Calculated properties

When Cs$_{2}$CaAg$_{2}$(SCN)$_{6}$·2H$_{2}$O (space group P2$_{1}$/c) is calculated with r2SCAN+rVV10, the mean atoms-in-molecules (AIM) charge on Cs is 0.88 e, the mean atoms-in-molecules (AIM) charge on Ag is 0.46 e, the mean atoms-in-molecules (AIM) charge on Ca is 1.67 e, the mean atoms-in-molecules (AIM) charge on C is 0.54 e, the mean atoms-in-molecules (AIM) charge on O is -1.27 e and the mean atoms-in-molecules (AIM) charge on N is -1.43 e.
When LaScC (space group Pmmn) is calculated with r2SCAN+rVV10, the ⟨ε$_{2}$^inter⟩ (800–2500 nm) is 17.
We ran r2SCAN+rVV10 on La$_{3}$RuTe (space group Pnma) and found that its ρλ product along the least favorable axis is 56.3 ×10⁻¹⁶ Ω m².
When bismuth orthoborate (space group P2$_{1}$/c) is calculated with r2SCAN + spin-orbit coupling, the spin-splitting energy ΔE (VB) is 0.00 meV, the valence-band spin-splitting strength α$_{v}$ is 0.00 eV Å, the conduction band spin-splitting energy is 0.00 meV and the spin-splitting strength α in the conduction band is 0.00 eV Å.
We ran r2SCAN meta-GGA on Sc$_{2}$Rh$_{5}$InSi$_{2}$ (space group P4/mbm) and found that its In 5p orbital occupancy per atom is 2.2, its E$_{F}$-referenced center of mass of the occupied In 5p partial DOS is -3.37 eV, its Si 3p orbital occupancy per atom is 2.7 and its E$_{F}$-referenced center of mass of the occupied Si 3p partial DOS is -4.78 eV.
We ran r2SCAN meta-GGA on AgCuSbS$_{4}$ (space group Imma) and found that its bulk modulus K is 66 GPa.
When Zr2NbGa2 (space group P4/mbm) is calculated with r2SCAN meta-GGA, the avg. Bader vol. (Zr) is 15.7 Å³, the avg. Bader vol. (Nb) is 21.6 Å³ and the avg. Bader vol. (Ga) is 20.8 Å³.
We ran r2SCAN meta-GGA on CrMn$_{2}$AlC (space group P4/mmm) and found that its cell volume per atom is 12.1 Å^3/atom.